Computed values

When a (110)-oriented Heusler MnCo2Sb surface (Fm-3m) (4.2 Å thick) is calculated with PBEsol, the mean nearest-neighbour distance is 2.432 Å, the slab thickness between the outermost nuclei is 2.524 Å and the min. internuclear distance is 2.388 Å.

We ran LDA on a (110)-oriented ordered CdS0.5Se0.5 surface (P4/mmm) (11.1 Å thick) (remark: doubtful) and found that its electron work function is 5.3 eV.

We ran PET-MAD-S 1.6 (machine-learned potential) on Sn4Cu3Au (P-3m1) and found that its bulk modulus B is 83 GPa.

We ran LDA on the (11-20) surface of In3PAs2 (P3m1) (6.5 Å film) and found that its conduction band minimum below the vacuum level is 4.6 eV.

We ran optB88-vdW on a (110)-oriented half-Heusler TiPtGe surface (F-43m) (10.5 Å thick) (remark: doubtful: the gap is so narrow that the bands may be crossed or inverted) and found that its computed Eg is 0.1 eV.

When TaSbNbVO10 (Pm) is calculated with PBEsol, the mean atomic volume is 15 A^3/atom.

We ran PBEsol on P_{C} (site 3 of 4) in Ta5NbC6 (P2/m) (16.7% P-doped) and found that its unit-cell parameter a is 5.609 Å, its b lattice parameter is 3.186 Å, its lattice constant c is 7.914 Å, its average distance from the dopant site to its 6 nearest neighbors is 2.454 Å and its per-atom volume change ΔV/V0 is 7.464 %.

When a (0001)-oriented corundum-type In2O3 surface (R-3c) (7.4 Å thick) is calculated with PBEsol, the conduction band minimum below the vacuum level is 5.5 eV. When In2O3 (Ia-3) is measured, the electron affinity is 4.5 eV.

When InGaS3 (R3c) is calculated with PBE, the formation enthalpy is -0.5 eV/atom.

When 1T-NbS2 (P-3m1) is calculated with optB88-vdW, the near-Fermi-level density of states (DOS, window half-width ≈ 0.2 eV) is 0.554 states/eV per atom and the Fermi-surface average of vF is 4.726 10⁵ m/s.

We ran PBEsol on the (010) surface of ZrTiSi2 (P21/m) (5.5 Å film) and found that its surface energy γ is 2.1 J m-2.

We ran PBE on a neutral Hg vacancy (site 3 of 6) in Hg6Se5Te (P3m1) (36-atom cell, from the pure elements) and found that its formation energy E_f is 1.8 eV.

We ran PBE on As substituting for Si (6-fold site) in NbReSi (P31m) (1 in 9) and found that its near-Fermi-level density of states (DOS, window half-width ≈ 0.4 eV) is 0.506 states/eV per atom.

When ordered In0.8Al0.2Sb0.2As0.8 (P1) is calculated with PBE, the crystallographic density Dx is 5.103 g cm⁻³, the mean nearest-neighbour distance is 2.606 Å, the unit-cell parameter a is 6.190 Å, the b lattice parameter is 7.553 Å, the lattice constant c is 7.572 Å and the mean interatomic distance between antimony and its 4 nearest neighbouring atoms is 2.800 Å.

When the (111) surface of vacancy-ordered double perovskite Rb2TiCl6 (Fm-3m) (11.4 Å film) is calculated with LDA (remark: doubtful: it includes the strain energy of another functional's geometry), the surface energy γ is 0.1 J m-2.

When a 2D slab of tetragonal SnO (number of layers: 2) is calculated with PBE+D3(BJ), the energy of cleavage is 0.6 J m-2.

When B substituting for Si in ZnSnSi2O7 (C2) (1 in 6) is calculated with PBEsol, the computed max. energy gap near EF is 2.688 eV and the computed energy separation between the highest filled and lowest empty states is 0.084 eV.

When a 2D slab of orthorhombic GeS (layer count 1) is calculated with LDA (remark: doubtful: it includes the strain energy of another functional's geometry), the formation enthalpy is -0.3 eV/atom.

When the (10-11) surface of α-Al2O3 (R-3c) (4.0 Å film) is calculated with SevenNet-l3i5 (machine-learned potential), the surface energy γ is 1.9 J m-2. Experiment gives Al2O3 (R-3c) a mean surface energy of 1 J/m² (from equilibrium with liquid nickel, sessile drop).

When α-WB is calculated with PBE, the near-Fermi-level density of states (DOS, window half-width ≈ 0.4 eV) is 0.321 states/eV per atom.

We ran r2SCAN on a neutral Y vacancy in CaCu5-type YCu5 (P6/mmm) (36-atom cell) and found that its mean outward displacement of first-shell atoms from the defect site is -0.036 Å and its maximum atomic displacement in the host lattice is 0.215 Å.

We ran r2SCAN on MgHfO3 (R3c) and found that its mean atomic volume is 11 A^3/atom.

We ran LDA on a 2D slab of HfSSe (P3m1) (number of layers: 2) (remark: doubtful) and found that its conduction band minimum below the vacuum level is 5.2 eV.

We ran r2SCAN on GaB6As (C2) and found that its near-Fermi-level density of states (DOS, window half-width ≈ 0.4 eV) is 0.122 states/eV per atom.